Calculated properties

| Compound | Case | Theory | Remark | Result |
|---|---|---|---|---|
| NH2 adsorbed on (CH3)3CN-precovered Mo(110) with 1.7 (CH3)3CN per nm² | 1.75 nm² cell | rev-vdW-DF2 | this method missed its lab check on clean surfaces | E_form using NH3 gas and H2 gas as references -1.25 eV |
| single O2 molecule in an interstitial position in amorphous InGaZnO4 | at a site beside a void where it rests at charge 0 as a triplet O2 molecule, with O bonded to In at 2.62 Å, and O bonded to no metal, Fermi level at the conduction band minimum, against O2 gas | DD-PBE0 | a learned potential made the glass; not checked against measurements, and a related check on crystals missed; without dispersion; one site in one model | defect formation energy, q = 0 0.76 eV; defect formation energy, q = -1 -0.29 eV |
| Co(CH3N(CH2)CH2CH2N(CH3)CH3)Cl2(ads) on CoSi2(111) (Si termination) | - | RPBE//rev-vdW-DF2 | the same calculation in rev-vdW-DF2 missed its lab check | E_f [Co(s)/CH4(g)/NH3(g)/HCl(g)/H2(g) references] 6.98 eV |
| MoO adsorbate on a Mo/Si-terminated (110) slab of tetragonal MoSi2 | - | RPBE//rev-vdW-DF2 | the same calculation in rev-vdW-DF2 missed its lab check | reaction energy of formation from solid molybdenum, gaseous H2O and gaseous H2 0.93 eV |